crystal & symmetry & theory & bulk modulus [GPa] \\
\hline
AgMg$_4$Pd$_2$Pt & R$\bar{3}$m & DFT (r2SCAN) & 100 \\
As$_3$GeSc$_8$Se$_4$ & R$\bar{3}$m & DFT (r2SCAN) & 86 \\